DFT results

amorphous InGaZnO4 (cooled at 270 K/ps), In atom (with a share of the trapped electrons; neighbours O at 2.09, 2.22, 2.25 and 2.26 Å; nearest metal In at 2.68 Å; 2.05 Å from the defect) at an O vacancy (charge 0; the missing O was bonded to 3 In and 1 Ga; nearest metals In at 1.5 Å, In at 2.1 Å, In at 2.4 Å, Ga at 2.8 Å and In at 3.7 Å) / r2SCAN (remark: a learned potential made the glass) / additional s electron count in the atom's sphere compared with its defect-free value: 0.17